{"formula": "gaseous InMe(NHMe)", "case": "name: methyl(methylamido)indium", "xc": "binary-encounter-Bethe (BEB) theory on Hartree-Fock orbitals with an ωB97M-V threshold", "remark": "this method missed its lab check", "maximum total electron ionization cross section σ_max [Å²]": 12.7}
{"formula": "Ir", "sg": "Fm-3m", "case": "cleavage through a sheet of Ru on Ir sites in the (111) plane, 3.91 Ru per nm² or 1 per 4 primitive cells of the plane, neutral cell, cut between atomic planes 2.22 Å apart", "xc": "PBEsol on rescaled r²SCAN geometries", "remark": "not checked against measurements; may be of another magnetic state", "change in rigid work of separation per Ru atom relative to the pure crystal [eV]": 0.33, "σ_max of the rigid traction–separation curve (estimated at the r²SCAN peak position) [GPa]": 45.8, "relative change in peak traction compared with the pure crystal, estimated at the r2SCAN peak opening [%]": 2.4}
{"formula": "monoclinic HfO2", "sg": "P21/c", "case": "Ti on Hf's site next to interstitial N, net spin 1 μB at charge +2 and 0 μB at charge +1", "xc": "r²SCAN", "remark": "this method missed its lab check", "(+2/+1) defect level above the top of the valence band [eV]": 1.07, "(+2/+1) defect level below the bottom of the conduction band [eV]": 3.51}
{"formula": "a shorted capacitor of tetragonal (P4mm) KNbO3 (001) between Ir(001) electrodes", "case": "16 cation planes thick, ending in NbO2 below and KO above, fcc Ir strained to fit the film, abrupt single-domain model, polarized toward the top interface, reached by spontaneous reversal from the opposite polarity, planes counted from the interface that the polarization points away from", "xc": "r²SCAN+rVV10", "remark": "not checked against measurements", "cation ⟨q_Bader⟩ in cation layer 13 [e]": 2.85, "cation ⟨q_Bader⟩ in cation layer 14 [e]": 0.83, "cation ⟨q_Bader⟩ in cation layer 15 [e]": 2.80, "cation ⟨q_Bader⟩ in cation layer 16 [e]": 0.78}
{"formula": "bare Ni(111)", "case": "ordered monolayer of the carboxylic acid C3H6O2 (R-COOH → RCOO* + ½ H2, R = ethyl), 5.5 molecules per nm², 2 per cell", "xc": "BEEF-vdW on rev-vdW-DF2 geometries", "remark": "not checked against measurements; uncertain by about 0.2 μB", "adsorbate-induced shift in the spin moment of the FM slab [μB per molecule]": 0.2}
{"formula": "Pca2₁ Hf0.5Zr0.5O2 with Al on 12.5% and Mo on 6.25% of the cation sites", "case": "zero stress, single Hf13Zr13Al4Mo2O64 SQS, single domain, axis 1 ∥ long axis, axis 3 ∥ P (fluorite reference)", "xc": "PBEsol", "remark": "not checked against measurements", "d33,f piezo coefficient of a clamped thin film (c-axis direction) [pm/V]": -6.29}
{"formula": "scission of CH3NH2* into CH3* and NH2* on Al-terminated ZrAl3 (110) in the D0₂₃ (ZrAl3-type) structure", "xc": "rev-vdW-DF2", "remark": "this method missed its lab check", "barrier height from the adsorbed reactant to the transition state [eV]": 1.73, "energy of the activated complex relative to the reactant in the gas phase [eV]": 0.59}
{"formula": "In-Ga-Zn oxide (amorphous, 1:2:1 metal atomic ratio)", "case": "Ga atom (bonded to 4 O; 2.68 Å from the defect) at interstitial H (charge -1; as a hydroxyl; nearest metals In at 2.6 Å, In at 2.6 Å, Ga at 2.7 Å, Ga at 2.8 Å and Ga at 3.0 Å)", "xc": "HSE06 on r²SCAN geometries", "remark": "such values missed their lab check; a learned potential made the glass; metals trap two of the electrons, and in HSE06 such forms are almost never as stable as charge +1; includes a lasting rearrangement of the glass", "⁷¹Ga quadrupolar coupling constant C_Q [MHz]": 22.9}